Calculated properties

Crystal & Symmetry & Case & Functional & Remark & Result \\
\hline
RhBi4 (211) & Ia-3d & - & DFT (r2SCAN) & on (211), next to Rh & r2SCAN activation energy for CH4 dissociation from the gas phase 0.73 eV; CH4 dissociation barrier relative to the adsorbed molecule at the r2SCAN level 0.92 eV; ETS(CH4 dissociation, r²SCAN) 0.73 eV; r2SCAN dissociative adsorption energy of CH4 (adjacent fragments) 0.49 eV \\
Ba2HfZrN4 (001) & Pmma & - & DFT (r2SCAN) & on (001), C next to Ba, H to Ba and N & r2SCAN activation energy for CH4 dissociation from the gas phase 0.38 eV; CH4 dissociation barrier relative to the adsorbed molecule at the r2SCAN level 0.51 eV; ETS(CH4 dissociation, r²SCAN) 0.38 eV \\
Nd8O9Se3 (22-1) & P21/m & - & DFT (r2SCAN) & on (22−1), C next to Nd, H to O & r2SCAN activation energy for CH4 dissociation from the gas phase 0.39 eV; CH4 dissociation barrier relative to the adsorbed molecule at the r2SCAN level 0.65 eV; ETS(CH4 dissociation, r²SCAN) 0.39 eV; r2SCAN dissociative adsorption energy of CH4 (adjacent fragments) 0.14 eV \\
Al2VO4 (110) & P4122 & - & DFT (r2SCAN) & on (110), C next to V, H to Al and V & r2SCAN activation energy for CH4 dissociation from the gas phase 0.87 eV; CH4 dissociation barrier relative to the adsorbed molecule at the r2SCAN level 1.13 eV; ETS(CH4 dissociation, r²SCAN) 0.87 eV \\
ordered Ta0.5Nb1.5O3 (10-11) & R-3 & - & DFT (r2SCAN) & on (10−11), next to Ta & r2SCAN activation energy for CH4 dissociation from the gas phase 0.78 eV; CH4 dissociation barrier relative to the adsorbed molecule at the r2SCAN level 1.01 eV; ETS(CH4 dissociation, r²SCAN) 0.78 eV; r2SCAN dissociative adsorption energy of CH4 (adjacent fragments) -0.35 eV \\
Sr4TiO6 & R-3c & (01-12) surface & DFT (r2SCAN) & on (01−12), C next to Sr, H to O and Sr & r2SCAN activation energy for CH4 dissociation from the gas phase 0.18 eV; CH4 dissociation barrier relative to the adsorbed molecule at the r2SCAN level 0.41 eV; ETS(CH4 dissociation, r²SCAN) 0.18 eV \\
Zn2TiON2 (10-10) & P63mc & - & DFT (r2SCAN) & on (10−10), C next to Ti, H to N and Ti & r2SCAN activation energy for CH4 dissociation from the gas phase 0.16 eV; CH4 dissociation barrier relative to the adsorbed molecule at the r2SCAN level 0.66 eV; ETS(CH4 dissociation, r²SCAN) 0.16 eV \\
Cr3Ta9S16 & P-3m1 & (0001) surface & DFT (r2SCAN) & on (0001), with the saddle 0.17 eV below the gas & r2SCAN activation energy for CH4 dissociation from the gas phase 0.00 eV \\
Zr4N5 (201) & C2/m & - & DFT (r2SCAN) & on (201), C next to Zr, H to N and Zr & r2SCAN activation energy for CH4 dissociation from the gas phase 1.12 eV; CH4 dissociation barrier relative to the adsorbed molecule at the r2SCAN level 1.31 eV; ETS(CH4 dissociation, r²SCAN) 1.12 eV \\
PaNiRhGa2 (112) & P4/nmm & - & DFT (r2SCAN) & on (112), C next to Pa, H to Pa and Rh & r2SCAN activation energy for CH4 dissociation from the gas phase 0.52 eV; CH4 dissociation barrier relative to the adsorbed molecule at the r2SCAN level 0.81 eV; ETS(CH4 dissociation, r²SCAN) 0.52 eV; r2SCAN dissociative adsorption energy of CH4 (adjacent fragments) -0.21 eV \\
Ba8SnO6 & I4/mmm & (100) surface & DFT (r2SCAN) & on (100), C next to Ba, H to Ba and O & r2SCAN activation energy for CH4 dissociation from the gas phase 0.40 eV; CH4 dissociation barrier relative to the adsorbed molecule at the r2SCAN level 0.57 eV; ETS(CH4 dissociation, r²SCAN) 0.40 eV \\
Ni4IrCu9Ga2 (041) & Cmmm & - & DFT (r2SCAN) & on (041), next to Ir & r2SCAN activation energy for CH4 dissociation from the gas phase 0.35 eV; ETS(CH4 dissociation, r²SCAN) 0.35 eV \\
Ni2IrPt2Cu9Ga2 (21-2) & P2/m & - & DFT (r2SCAN) & on (21−2), next to Ir & r2SCAN activation energy for CH4 dissociation from the gas phase 0.32 eV; CH4 dissociation barrier relative to the adsorbed molecule at the r2SCAN level 0.40 eV; ETS(CH4 dissociation, r²SCAN) 0.32 eV \\
MgBeSi2N4 & Pc & (010) surface & DFT (r2SCAN) & on (010), C next to Mg, H to Mg and N & r2SCAN activation energy for CH4 dissociation from the gas phase 0.25 eV; CH4 dissociation barrier relative to the adsorbed molecule at the r2SCAN level 0.49 eV; ETS(CH4 dissociation, r²SCAN) 0.25 eV \\
NbNi8InGa6 (110) & Pm-3m & - & DFT (r2SCAN) & on the NbNi4InGa2 side of (110), C next to Nb, H to Nb and Ni & r2SCAN activation energy for CH4 dissociation from the gas phase 0.41 eV; CH4 dissociation barrier relative to the adsorbed molecule at the r2SCAN level 0.71 eV; ETS(CH4 dissociation, r²SCAN) 0.41 eV; r2SCAN dissociative adsorption energy of CH4 (adjacent fragments) -0.04 eV \\
Sr7Sb2O12 & R32 & (01-12) surface & DFT (r2SCAN) & on (01−12), C next to Sr, H to O and Sr & r2SCAN activation energy for CH4 dissociation from the gas phase 0.29 eV; CH4 dissociation barrier relative to the adsorbed molecule at the r2SCAN level 0.56 eV; ETS(CH4 dissociation, r²SCAN) 0.29 eV \\
Tb3NiAlO7 & P63 & (11-20) surface & DFT (r2SCAN) & on (11−20), C next to Tb, H to O & r2SCAN activation energy for CH4 dissociation from the gas phase 0.71 eV; CH4 dissociation barrier relative to the adsorbed molecule at the r2SCAN level 1.08 eV; ETS(CH4 dissociation, r²SCAN) 0.71 eV; r2SCAN dissociative adsorption energy of CH4 (adjacent fragments) 0.46 eV \\
Ba8SiO6 (001) & I4/mmm & - & DFT (r2SCAN) & on the Ba2O side of (001), C next to Ba, H to Ba and O & r2SCAN activation energy for CH4 dissociation from the gas phase 0.58 eV; CH4 dissociation barrier relative to the adsorbed molecule at the r2SCAN level 0.67 eV; ETS(CH4 dissociation, r²SCAN) 0.58 eV \\
CeCu4Cd (111) & F-43m & - & DFT (r2SCAN) & on the Cu side of (111), C next to Ce, H to Ce and Cu & r2SCAN activation energy for CH4 dissociation from the gas phase 0.69 eV; CH4 dissociation barrier relative to the adsorbed molecule at the r2SCAN level 1.01 eV; ETS(CH4 dissociation, r²SCAN) 0.69 eV; r2SCAN dissociative adsorption energy of CH4 (adjacent fragments) 0.12 eV \\
ThRh2As (201) & Pnma & - & DFT (r2SCAN) & on (201), next to Rh & r2SCAN activation energy for CH4 dissociation from the gas phase 0.69 eV; CH4 dissociation barrier relative to the adsorbed molecule at the r2SCAN level 0.92 eV; ETS(CH4 dissociation, r²SCAN) 0.69 eV; r2SCAN dissociative adsorption energy of CH4 (adjacent fragments) 0.23 eV \\
LaTh2Ni (011) & Pnma & - & DFT (r2SCAN) & on (011), next to La and Th & r2SCAN activation energy for CH4 dissociation from the gas phase 0.66 eV; CH4 dissociation barrier relative to the adsorbed molecule at the r2SCAN level 0.84 eV; ETS(CH4 dissociation, r²SCAN) 0.66 eV; r2SCAN dissociative adsorption energy of CH4 (adjacent fragments) -0.72 eV \\
Ca2PtCuAs2 (10-12) & P-6m2 & - & DFT (r2SCAN) & on the PtAs side of (10−12), C next to Ca and Pt, H to Pt & r2SCAN activation energy for CH4 dissociation from the gas phase 0.68 eV; CH4 dissociation barrier relative to the adsorbed molecule at the r2SCAN level 0.83 eV; ETS(CH4 dissociation, r²SCAN) 0.68 eV; r2SCAN dissociative adsorption energy of CH4 (adjacent fragments) -0.36 eV \\
Sc5Bi3 (0001) & P63/mcm & - & DFT (r2SCAN) & on (0001), next to Sc & r2SCAN activation energy for CH4 dissociation from the gas phase 0.63 eV; CH4 dissociation barrier relative to the adsorbed molecule at the r2SCAN level 0.96 eV; ETS(CH4 dissociation, r²SCAN) 0.63 eV; r2SCAN dissociative adsorption energy of CH4 (adjacent fragments) -0.70 eV \\
TiNi5Pt5ZnAl8 (120) & I-4 & - & DFT (r2SCAN) & on (120), C next to Ti, H to Ni and Ti & r2SCAN activation energy for CH4 dissociation from the gas phase 0.49 eV; CH4 dissociation barrier relative to the adsorbed molecule at the r2SCAN level 0.78 eV; ETS(CH4 dissociation, r²SCAN) 0.49 eV; r2SCAN dissociative adsorption energy of CH4 (adjacent fragments) 0.05 eV \\
La7Tl & Fm-3m & (100) surface & DFT (r2SCAN) & on the La side of (100), next to La & r2SCAN activation energy for CH4 dissociation from the gas phase 0.72 eV; ETS(CH4 dissociation, r²SCAN) 0.72 eV; r2SCAN dissociative adsorption energy of CH4 (adjacent fragments) -0.78 eV \\
perovskite YTiO3 & Pnma & (010) surface & DFT (r2SCAN) & on (010), C next to Y, H to O and Y & r2SCAN activation energy for CH4 dissociation from the gas phase 0.92 eV; CH4 dissociation barrier relative to the adsorbed molecule at the r2SCAN level 1.09 eV; ETS(CH4 dissociation, r²SCAN) 0.92 eV \\
tistarite (dititanium trioxide) & - & (01-12)-oriented surface & DFT (r2SCAN) & on (01−12), C next to Ti, H to O & r2SCAN activation energy for CH4 dissociation from the gas phase 1.28 eV; CH4 dissociation barrier relative to the adsorbed molecule at the r2SCAN level 1.49 eV; ETS(CH4 dissociation, r²SCAN) 1.28 eV; r2SCAN dissociative adsorption energy of CH4 (adjacent fragments) 1.05 eV \\
HfNi6Pt4ZnAl8 (1110) & I4/mmm & - & DFT (r2SCAN) & on (1 1 10), C next to Hf, H to Hf and Pt & r2SCAN activation energy for CH4 dissociation from the gas phase 0.53 eV; CH4 dissociation barrier relative to the adsorbed molecule at the r2SCAN level 0.83 eV; ETS(CH4 dissociation, r²SCAN) 0.53 eV \\
AcNiIrInGa (112) & P4/nmm & - & DFT (r2SCAN) & on (112), next to Ni & r2SCAN activation energy for CH4 dissociation from the gas phase 0.90 eV; CH4 dissociation barrier relative to the adsorbed molecule at the r2SCAN level 1.10 eV; ETS(CH4 dissociation, r²SCAN) 0.90 eV \\
Zr2Nb3AlGeSi2 (110) & P41 & - & DFT (r2SCAN) & on (110), next to Nb and Zr & r2SCAN activation energy for CH4 dissociation from the gas phase 0.07 eV; ETS(CH4 dissociation, r²SCAN) 0.07 eV \\
Sc2HfAl2C4 (0001) & R-3m & - & DFT (r2SCAN) & on (0001), C next to Al, H to Al and C & r2SCAN activation energy for CH4 dissociation from the gas phase 1.17 eV; ETS(CH4 dissociation, r²SCAN) 1.17 eV \\
YBe2 & P6/mmm & (10-11) surface & DFT (r2SCAN) & on (10−11), C next to Y, H to Be and Y & r2SCAN activation energy for CH4 dissociation from the gas phase 0.73 eV; CH4 dissociation barrier relative to the adsorbed molecule at the r2SCAN level 0.90 eV; ETS(CH4 dissociation, r²SCAN) 0.73 eV \\